Simulation summary

Crystal  Space group  System  Method  Remark  Isotropic ²⁵Mg hyperfine coupling a [MHz]  Axial ²⁵Mg hyperfine coupling b (A∥ = a + 2b) [MHz]
MgO  Fm-3m  N on O's site next to a vacancy of Mg, charge +1, spin 1, about Cs symmetry, nucleus: Mg with 5 O at 1.94 to 2.16 Å and 1 N at 2.17 Å, 2.17 Å from the atom with the most spin  DD-PBE0 on HSE06 geometries  the isotropic part lacks core polarization  1.25  -0.52